the zinc–silver neutral-atom pair in isolation (sign convention: + for a positive Ag end, state: lowest found) was studied in scalar-relativistic r2SCAN, where its dipole moment function μ(R) at R = 2.2 Å equals -0.36 D and its dipole moment function μ(R) at R = 2.4 Å equals -0.41 D.
the nitrogen–zirconium neutral-atom pair in isolation (sign convention: + for a positive Zr end, state: lowest found) was studied in scalar-relativistic r2SCAN, where its dipole moment function μ(R) at R = 1 Å equals -2.66 D, its dipole moment function μ(R) at R = 1.1 Å equals -1.70 D, its dipole moment function μ(R) at R = 1.2 Å equals -0.61 D, its dipole moment function μ(R) at R = 1.3 Å equals 0.54 D, its dipole moment function μ(R) at R = 1.4 Å equals 1.65 D and its dipole moment function μ(R) at R = 1.5 Å equals 2.64 D.
gaseous ZrF2Cl2 (name: dichlorodifluorozirconium) was studied in ωB97M-V without VV10//ωB97X-D3(BJ), where its permanent electric dipole moment equals 0.04 D.
the chromium–gallium neutral-atom pair in isolation (sign convention: + for a positive Ga end, state: lowest found) was studied in scalar-relativistic r2SCAN, where its dipole moment function μ(R) at R = 0.25 Å equals -1.67 D, its dipole moment function μ(R) at R = 0.3 Å equals -0.71 D, its dipole moment function μ(R) at R = 0.35 Å equals -2.22 D, its dipole moment function μ(R) at R = 0.4 Å equals -3.17 D, its dipole moment function μ(R) at R = 0.45 Å equals -3.52 D and its dipole moment function μ(R) at R = 0.5 Å equals -2.94 D.
Within scalar-relativistic r2SCAN, an isolated pair of neutral V and Xe atoms (lowest electronic state found, positive if the Xe end is positive) is found to have a dipole moment function μ(R) at R = 0.3 Å of 2.02 D, a dipole moment function μ(R) at R = 0.35 Å of 1.43 D, a dipole moment function μ(R) at R = 0.4 Å of -1.63 D, a dipole moment function μ(R) at R = 0.45 Å of -2.13 D, a dipole moment function μ(R) at R = 0.5 Å of -1.60 D and a dipole moment function μ(R) at R = 0.6 Å of -1.41 D.
Within rev-vdW-DF2, gaseous Ga2(NEt2)2(tBu)2Cl2 (from the crystal with space group P-1, 1 formula unit per primitive cell) is found to have a dipole moment magnitude of 0.00 D, a lowest normal-mode frequency (harmonic) of 9 cm-1, a mean distance between bonded gallium and chlorine atoms of 2.232 Å, a mean distance between bonded gallium and carbon atoms of 2.008 Å and a mean distance between bonded gallium and nitrogen atoms of 2.043 Å.
an isolated pair of neutral Ar and Ni atoms (lowest electronic state found, positive if the Ni end is positive) was studied in scalar-relativistic r2SCAN, where its dipole moment function μ(R) at R = 0.5 Å equals -1.94 D, its dipole moment function μ(R) at R = 0.6 Å equals -2.78 D, its dipole moment function μ(R) at R = 0.7 Å equals -1.85 D, its dipole moment function μ(R) at R = 0.8 Å equals -0.18 D, its dipole moment function μ(R) at R = 0.9 Å equals 1.18 D and its dipole moment function μ(R) at R = 1 Å equals 1.96 D.
gaseous CH3Cl was studied in PBE0-D3(BJ), where its total dipole moment equals 1.90 D, its ε_HOMO equals -8.47 eV, its theoretical ΔE_HOMO-LUMO equals 8.24 eV, its E_ZPE equals 99.3 kJ mol⁻¹, its standard entropy S° at 298 K equals 234 J/(mol K) and its ω of the strongest IR band (harmonic) equals 755 cm-1.
Within ωB97M-V without VV10//ωB97X-D3(BJ), gaseous HfCl3(NHtBu) (name: (tert-butylamido)trichlorohafnium) is found to have a permanent electric dipole moment of 3.50 D.
Within scalar-relativistic r2SCAN, the krypton–cesium neutral-atom pair in isolation (sign convention: + for a positive Cs end, state: lowest found) is found to have a dipole moment function μ(R) at R = 1.3 Å of 0.54 D, a dipole moment function μ(R) at R = 1.4 Å of 0.79 D, a dipole moment function μ(R) at R = 1.5 Å of -0.30 D, a dipole moment function μ(R) at R = 1.6 Å of -1.33 D, a dipole moment function μ(R) at R = 1.8 Å of -0.56 D and a dipole moment function μ(R) at R = 2 Å of 0.10 D.
Within scalar-relativistic r2SCAN, the cobalt–strontium neutral-atom pair in isolation (sign convention: + for a positive Sr end, state: lowest found) is found to have a dipole moment function μ(R) at R = 2 Å of 3.75 D and a dipole moment function μ(R) at R = 2.2 Å of 4.20 D.
the chlorine–potassium neutral-atom pair in isolation (sign convention: + for a positive K end, state: lowest found) was studied in scalar-relativistic r2SCAN, where its dipole moment function μ(R) at R = 1 Å equals 0.80 D, its dipole moment function μ(R) at R = 1.1 Å equals 0.70 D, its dipole moment function μ(R) at R = 1.2 Å equals 0.61 D, its dipole moment function μ(R) at R = 1.3 Å equals -0.44 D, its dipole moment function μ(R) at R = 1.4 Å equals 0.66 D and its dipole moment function μ(R) at R = 1.5 Å equals 1.54 D.
Within PBE0-D3(BJ), gaseous IrI3 (remark: a ground state's spin is unsure) is found to have a total dipole moment of 0.39 D, an ε_HOMO of -6.78 eV, a theoretical ΔE_HOMO-LUMO of 2.33 eV, an E_ZPE of 4.8 kJ mol⁻¹, a standard entropy S° at 298 K of 401 J/(mol K) and an ω of the strongest IR band (harmonic) of 239 cm-1.
Within scalar-relativistic r2SCAN, the helium–chromium neutral-atom pair in isolation (sign convention: + for a positive Cr end, state: lowest found) is found to have a dipole moment function μ(R) at R = 0.05 Å of 0.59 D, a dipole moment function μ(R) at R = 0.07 Å of 0.75 D, a dipole moment function μ(R) at R = 0.1 Å of 0.73 D, a dipole moment function μ(R) at R = 0.125 Å of 0.65 D, a dipole moment function μ(R) at R = 0.15 Å of 0.60 D and a dipole moment function μ(R) at R = 0.2 Å of 0.31 D.
gaseous TiF4(OH2) (name: aquatetrafluorotitanium) was studied in ωB97M-V without VV10//ωB97X-D3(BJ), where its permanent electric dipole moment equals 4.30 D.
Within scalar-relativistic r2SCAN, the boron–iron neutral-atom pair in isolation (sign convention: + for a positive Fe end, state: lowest found) is found to have a dipole moment function μ(R) at R = 0.8 Å of 0.35 D, a dipole moment function μ(R) at R = 0.9 Å of 1.24 D, a dipole moment function μ(R) at R = 1 Å of 2.37 D, a dipole moment function μ(R) at R = 1.1 Å of 2.99 D, a dipole moment function μ(R) at R = 1.2 Å of 3.40 D and a dipole moment function μ(R) at R = 1.3 Å of 3.70 D.
Within ωB97X-D3(BJ), gaseous SiH3 is found to have a magnitude of the dipole moment of 0.01 D.
Within rev-vdW-DF2, gaseous BeCl2 (from the crystal with space group Ibam, 2 formula units per primitive cell) is found to have a dipole moment magnitude of 0.00 D and a lowest normal-mode frequency (harmonic) of 234 cm-1.
Within ωB97M-V without VV10//ωB97X-D3(BJ), gaseous In(NHMe)3 (name: tris(methylamido)indium) is found to have a permanent electric dipole moment of 1.33 D.
Within PBE0-D3(BJ), gaseous Ag(iPr-fmd) (iPr-fmd: N,N'-diisopropylformamidinato) is found to have a total dipole moment of 1.56 D, an ε_HOMO of -5.28 eV, a theoretical ΔE_HOMO-LUMO of 3.18 eV, an E_ZPE of 563.6 kJ mol⁻¹, a standard entropy S° at 298 K of 474 J/(mol K) and an ω of the strongest IR band (harmonic) of 1626 cm-1.
Within ωB97X-D3(BJ), gaseous Si(NH2)3(cyclo[C(CH3)CHCHCHCH]) is found to have a magnitude of the dipole moment of 1.09 D.
gaseous Ga2(C2H7N2)2H4 (C2H7N2 has SMILES CN(C)[NH-]) (from the crystal with space group Cc, 2 formula units per primitive cell) was studied in rev-vdW-DF2, where its dipole moment magnitude equals 0.00 D, its lowest normal-mode frequency (harmonic) equals 20 cm-1 and its mean distance between bonded gallium and nitrogen atoms equals 2.034 Å.
gaseous SiF2Cl (name: chlorodifluorosilyl radical) was studied in ωB97M-V without VV10//ωB97X-D3(BJ), where its permanent electric dipole moment equals 1.08 D.
Within PBE0-D3(BJ), gaseous WF5(SH) is found to have a total dipole moment of 1.88 D, an ε_HOMO of -8.86 eV, a theoretical ΔE_HOMO-LUMO of 4.37 eV, an E_ZPE of 56.6 kJ mol⁻¹, a standard entropy S° at 298 K of 404 J/(mol K) and an ω of the strongest IR band (harmonic) of 695 cm-1.
Within PBE0-D3(BJ), gaseous TiMeCl3 is found to have a total dipole moment of 1.54 D, an ε_HOMO of -8.95 eV, a theoretical ΔE_HOMO-LUMO of 5.88 eV, an E_ZPE of 102.2 kJ mol⁻¹, a standard entropy S° at 298 K of 374 J/(mol K) and an ω of the strongest IR band (harmonic) of 564 cm-1.
Within ωB97M-V without VV10//ωB97X-D3(BJ), gaseous WCl3(OH) (name: trichloro(hydroxo)tungsten) is found to have a permanent electric dipole moment of 1.94 D.
Within scalar-relativistic r2SCAN, the magnesium–chromium neutral-atom pair in isolation (sign convention: + for a positive Cr end, state: lowest found) is found to have a dipole moment function μ(R) at R = 0.45 Å of 3.98 D, a dipole moment function μ(R) at R = 0.5 Å of 3.50 D, a dipole moment function μ(R) at R = 0.6 Å of 2.55 D, a dipole moment function μ(R) at R = 0.7 Å of 1.52 D, a dipole moment function μ(R) at R = 0.8 Å of 0.18 D and a dipole moment function μ(R) at R = 0.9 Å of -0.58 D.
Within scalar-relativistic r2SCAN, the iron–gallium neutral-atom pair in isolation (sign convention: + for a positive Ga end, state: lowest found) is found to have a dipole moment function μ(R) at R = 1.2 Å of 0.34 D, a dipole moment function μ(R) at R = 1.3 Å of 0.24 D, a dipole moment function μ(R) at R = 1.4 Å of 0.11 D, a dipole moment function μ(R) at R = 1.5 Å of -0.03 D, a dipole moment function μ(R) at R = 1.6 Å of -0.16 D and a dipole moment function μ(R) at R = 1.8 Å of -0.39 D.
Within scalar-relativistic r2SCAN, an isolated pair of neutral Zn and Sb atoms (lowest electronic state found, positive if the Sb end is positive) is found to have a dipole moment function μ(R) at R = 2.2 Å of -2.55 D, a dipole moment function μ(R) at R = 2.4 Å of 0.14 D and a dipole moment function μ(R) at R = 2.6 Å of -0.11 D.
Within ωB97X-D3(BJ), gaseous Si(OCH3)2(N(SiH3)2)(CH2CH2CH3) is found to have a magnitude of the dipole moment of 1.59 D.
Within ωB97M-V without VV10//ωB97X-D3(BJ), gaseous SiF2(NH2)2 (name: diaminodifluorosilane) is found to have a permanent electric dipole moment of 2.46 D.
gaseous [BaI2]2 was studied in PBE0-D3(BJ), where its total dipole moment equals 13.41 D, its ε_HOMO equals -6.34 eV, its theoretical ΔE_HOMO-LUMO equals 4.34 eV, its E_ZPE equals 5.6 kJ mol⁻¹, its standard entropy S° at 298 K equals 511 J/(mol K) and its ω of the strongest IR band (harmonic) equals 124 cm-1.